DFT results

crystal & case & functional & result \\
\hline
GaTeCl & tin-on-gallium substitution (Sn(Ga)) in a sheet, 1 in 12 & r²SCAN & lattice constant a 4.142 Å; lattice constant b 5.975 Å; height between the outermost atoms 5.355 Å; mean distance from the doped site to its nearest neighbour 2.397 Å; change in area per atom 2.146 % \\
MnP-type nickel monosilicide (001) surface & 11.0 Å film & r²SCAN & surface energy 2.06 J/m2 \\